Simulation summary

Formula  Space group  System  Method  Remark  Result
CdTe  F-43m, cubic  Ag interstitial at the perfect screw dislocation, Burgers vector 1/2⟨110⟩, line along ⟨110⟩, core structure: shuffle set, in the middle of a six-membered ring, one defect per 18.5 Å of line  r2SCAN  -  nearest-neighbor distance of Ag in bulk, q = +1 2.89 angstrom; q_Löwdin(Ag), bulk, defect charge +1 0.49 e
alpha-Ge  -  Al_Ge–S_Ge pair, M_tot = 0 μ_B at q = +1, M_tot = 1 μ_B at q = 0  HSE06  depends on the cell's size; such values missed their lab check  emission bandwidth at 0 K for electron capture by a center of charge +1 0.05 eV; photoluminescence linewidth at 0 K for recombination of a valence-band hole with the defect in charge state 0 0.06 eV
o-HfO2  Pca21, orthorhombic  C_O–Y_Hf pair, charge 0, spin 1/2, on the O site with 4 Hf at a mean 2.18 Å, about C1 symmetry, nucleus: Hf with 6 O at 2.03 to 2.23 Å and 1 C at 2.21 Å, 2.21 Å from the atom with the most spin  DD-PBE0 on HSE06 geometries  the electron may be partly the host's own  integrated spin magnetization in the atom's Voronoi volume -0.002 electrons
gas-phase ligand exchange ScCp2Cl + AlCl3 → ScCpCl2 + AlCpCl2  -  -  PW6B95-D3(BJ)//ωB97X-D3(BJ)  not checked against measurements  heat of reaction ΔH at 298 K 47.8 kJ/mol
bare Cu(111) surface  -  surface Cu atom (bonded to 9 Cu, and to Al of the adsorbate; level with the adsorbate-free surface's top heavy atom; Cu-Cu 2.47 to 2.57 Å, Cu-adsorbate Al 2.83 Å) beside the adsorbed product of the step AlMe3 → AlMe2* + Me*, surface concentration Γ = 1.14 nm⁻²  PBEsol ΔSCF on r2SCAN+rVV10 geometries  its lab check passed, but had no case like this; the product may have lower forms  Cu 2p3/2 binding energy (referenced to the Fermi level, calibrated to one measured line) 932.62 eV; E_B(Cu 2p3/2) − E_B(substrate Cu 2p3/2) -0.20 eV
Σ9 (221) symmetric tilt boundary about [1-10] in fcc Ir, with Th on an Ir site  -  GB coverage: 1 Th/(0.45 nm²), loading: tension along the GB normal, T: 0 K, lateral lattice: fixed, bicrystal: 76 sites, min. width: 5.4 Å, GB spacing: 13 Å  PBEsol  not checked against measurements; a rearranged structure's, as it gave way in part first, so it may depend much on the loading steps; usually a few % past an instability  ideal tensile strength σ_max (peak normal stress) 23.7 GPa
hydroxylated alpha-phase Al2O3 (0001) with 15.3 × 10¹⁴ bridging OH groups per cm²  -  Si atom (in a molecule with no bond to the surface; bonded to O and 3 C) of intact adsorbed SiMe3(OMe), surface concentration Γ = 0.73 nm⁻²  r2SCAN on r2SCAN+rVV10 geometries  -  ground-state QTAIM charge of Si 2.91 e; Bader charge on Si in the core-hole state, including the charge of the hole 2.21 e; Bader electron gain ΔN of the adsorbate in response to core ionization (overestimates the transferred charge) 0.06
α-cristobalite SiO2(101) with 4.9 Si-H per nm²  -  surface Si atom (bonded to 3 O, and to O of the adsorbate; 0.5 Å below the adsorbate-free surface's top heavy atom) beside reacted acetic acid (turned into C2H5O2 (with H from the slab, on Si)), coverage 0.61 per nm²  HSE06 ΔSCF on r2SCAN+rVV10 geometries  its lab check passed, but had no case like this; other products may be lower  Si 2p3/2 core ionization energy (relative to the vacuum level of the surface with no adsorbate, calibrated using one experimental peak) 108.17 eV; E_B(Si 2p3/2) − E_B(substrate Si 2p3/2) -0.18 eV
beta-Ga2O3  -  Ca_Ga–Ti_Ga pair, charge +1, spin 1/2, on the Ga site with 6 O at a mean 2.00 Å and the Ga site with 6 O at a mean 2.00 Å, about C1 symmetry, nucleus: Ga with 4 O at 1.80 to 1.91 Å, 1.91 Å from the atom with the most spin  r2SCAN on HSE06 geometries  -  ⁶⁹Ga quadrupolar coupling constant C_Q 32.5 MHz; integrated spin magnetization in the atom's Voronoi volume -0.006 electrons
V_N–O complex near the Si3N4/polar Al0.25Ga0.75N interface  -  amorphous Si3N4 on Al0.25Ga0.75N(000-1) (N face), interface no. 2, 1.4 Å from the interface into the Si3N4  HISS  one site in one model; a metastable level in HSE06; the same calculation in HSE06 missed its lab check  E_t − E_v (+1/0), Al0.25Ga0.75N 4.24 eV; E_t − E_v (0/-1), Al0.25Ga0.75N 2.94 eV
polar orthorhombic Hf0.5Zr0.5O2 (space group 29) with cation-site Gd at 12.5% and compensating O vacancies on 3.12% of the O sublattice  -  -2% biaxial strain relative to the polar phase's (001) plane, lowest-energy orientation for this phase, one Hf14Zr14Gd4O62 SQS cell  PBEsol  not checked against measurements  smallest of the three pseudocubic lattice parameters 4.979 angstrom; intermediate pseudo-cubic cell parameter 5.152 angstrom; largest pseudocubic lattice parameter 5.298 angstrom
Zn_Hf point defect close to the interface of amorphous HfO2 on amorphous InGaZnO4  -  z = 0.5 Å into a-HfO2 (z = 0 at interface 2), bonding neighbors: 8 O  r2SCAN  one site in one model; the glass itself may hold the carrier; includes a wider rearrangement of the stack; involves a charge at which the stack's own anions bond to each other; not converged with the cell's size; the same calculation in HSE06 missed its lab check  +2/0 CTL referenced to the VBM of amorphous InGaZnO4 0.54 eV